First-principles data

r2SCAN meta-GGA predicts that the (111) surface of ZrMoAl [Amm2] has a surface energy per unit area of 2.26 J/m².
DFT (PBEsol) gives the (310) facet of Rh3HfB [No. 221] a surface energy per unit area of 2.51 J/m².
r2SCAN+rVV10 gives the (110) facet of WBaO3 [No. 221] a surface energy per unit area of 1.52 J/m².
r2SCAN meta-GGA gives the (311) facet of Pt4GdCa [No. 216] a surface energy per unit area of 1.52 J/m².
r2SCAN meta-GGA gives the (110) surface of LaNi3Ge2 [Imma] (no spin) a surface energy per unit area of 1.10 J/m².
r2SCAN+rVV10 predicts that the (10-17) facet of ErTlTe2 [No. 166] has a surface energy per unit area of 0.44 J/m².
r2SCAN+rVV10 predicts that the (021) surface of Sr2Pd2Sb [C2/c] has a surface energy per unit area of 0.94 J/m².
r2SCAN+rVV10 gives the (110) facet of Ga4GeSb2Se [No. 82] a surface energy per unit area of 0.76 J/m².
r2SCAN meta-GGA gives the (111) facet of C15 Al2Sc a surface energy per unit area of 1.43 J/m².
r2SCAN meta-GGA gives the (312) facet of AuRb4O4 [No. 87] a surface energy per unit area of 0.37 J/m².
r2SCAN meta-GGA gives the (11-21) facet of Pd7B3 [No. 186] a surface energy per unit area of 1.63 J/m².
r2SCAN+rVV10 gives the (11-1) facet of SnXe7I8F56 [No. 12] (remark: perhaps lowered by a distortion) a surface energy per unit area of 0.21 J/m².